gas-phase reaction Hf(CH3O)(MeCp)2(CH3) + SiH3NHSiH3 → Hf(N(SiH3)2)(CH3O)(MeCp)(CH3) + MeCpH, second reactant: a molecular model of an imide bridge; surface modeled: silicon nitride; MeCpH: 1-methylcyclopentadiene
functional: transition-state theory with Eckart tunneling on ωB97M-V//ωB97X-D3(BJ)
remark: not checked against measurements
log10 of the rate constant in cm³ molecule⁻¹ s⁻¹ (100 °C, high-pressure limit): -32.7
log10 of the rate constant in cm³ molecule⁻¹ s⁻¹ (200 °C, high-pressure limit): -29.3
log10 of the rate constant in cm³ molecule⁻¹ s⁻¹ (300 °C, high-pressure limit): -27.1
log10 of the rate constant in cm³ molecule⁻¹ s⁻¹ (400 °C, high-pressure limit): -25.5

fcc rhodium (100) surface beneath a thin melt-quenched layer of Rh2O3, areal atomic density of layer 43 nm⁻², 2 samples averaged, 116 Å² periodic surface cell
functional: r2SCAN
remark: not checked against measurements; a learned potential made the layer
fraction of reflected electrons that keep their in-plane wavevector: 0.24
fraction of electrons reflected into another band: 0.51

W (110), bare, reaction [C2H3O2]* + MoOCl4 → Cl* + [C2H3O2]MoOCl3* at a full inhibitor layer of acetic acid (bound by AcOH → C2H3O2* + ½ H2; 7.4 per nm²), 1.48 nm² periodic slab, gas held at 10 Pa
functional: transition-state theory on optB88-vdW//r2SCAN+rVV10
remark: not checked against measurements; each molecule is taken to wait as the bound ion; from a constrained structure, not a true saddle; its electronic state is in doubt; the adsorbed precursor is ionized, so this holds only at about one per cell; with estimated vibrations
log10 of the rate constant of the reaction from the adsorbed state in s⁻¹ (400 °C): -21.1

Cu [Fm-3m], free-standing 0.62 nm thick (111) film, 3 atomic layers, with 9 Cl atoms/nm² adsorbed in an ordered layer on the top face
functional: PBEsol on rescaled r2SCAN geometries
remark: not checked against measurements; the adsorbed atoms are so close that they probably repel and overlap
adsorption energy per Cl atom (against ½ Cl2, negative if bound, without zero-point energy): -0.96 eV